Calculated properties

compound & symmetry & case & theory & remark & result & lab value \\
\hline
Cd3ZnSTe3 & R3m & +3% equibiaxial strain in (11-20) & PET-OMat-S+D3(BJ) (machine-learned potential) & - & volume 31.6 Å³ per atom & - \\
Nb6RhAu intermetallic & Pm-3 & - & SevenNet-l3i5 (machine-learned potential) & - & B0 199 GPa & - \\
SnBrI3 & P2_1 & under 1 GPa & rVV10 & - & a-axis lattice constant 6.933 Å; unit-cell parameter b 6.854 Å; c 8.288 Å; mass density 4.886 g/cm^3; average distance from each atom to its closest neighbor 2.649 Å; shortest bond length from Br to its first coordination sphere 2.524 Å & - \\
titanium bismuth sulfide TiBiS2 & P-6m2 & - & PET-OMat-S (machine-learned potential) & - & elastic stiffness coefficient c44 15.22 GPa; νH 0.324; polycrystalline longitudinal elastic wave velocity vl 4.191 km s⁻¹; S-wave velocity of the polycrystalline material 2.138 km s⁻¹; Debye temperature ΘD from the average sound velocity 254.6 K & - \\
calcium aluminum tin oxide CaAl2SnO6 & R3 & - & DFT-PBEsol & - & volume 10.3 Å³ per atom & - \\
Li2PtO2 & Immm & - & DFT-PBEsol & - & calculated direct band gap 1.909 eV & - \\
V2CuCS2 & P3m1 & - & PBEsol+DMFT & - & calculated band gap 0.00 eV & - \\
Sc3In3Ga2N8 & P2/m & - & DFT-r2SCAN & - & mean high-frequency relative permittivity 8.457; long-wavelength index of refraction (isotropic average) 2.908 & - \\
InAuSn intermetallic & F-43m & - & DFT-PBEsol & - & volume 24.0 Å³ per atom & - \\
YZr3N4 & Cmmm & - & MACE-MPA-0 (machine-learned potential) & - & volume 12.7 Å³ per atom & - \\
ordered WSe1.5Te0.5 & Imm2 & - & r²SCAN+rVV10 & doubtful & hole conductivity effective mass (directional harmonic mean) 0.604 mₑ & - \\
SrLa intermetallic & P4/nmm & - & DFT-HSE06 & doubtful: it includes the strain energy of another functional's geometry & formation energy per atom 0.10 eV/atom & - \\
magnesium mercury tungsten nitride MgHg2WN4 & I-42m & - & DFT-PBEsol & - & formation energy per atom -0.01 eV/atom & - \\
WRh intermetallic & Pmma & +1.2% equibiaxial strain in (010) & PET-OMat-S (machine-learned potential) & - & volume 15.2 Å³ per atom & - \\
ZrTiAg intermetallic & I4mm & uniaxial strain ∥ [100]: +2% & EAM (force field) & - & volume 19.6 Å³ per atom & - \\
wurtzite ZnO & P63mc & -0.8% biaxial strain in the (11-20) plane & DD-r²SCANH & - & calculated band gap 2.82 eV & unstrained ZnO (wurtzite, P63mc): band gap 3.2 eV \\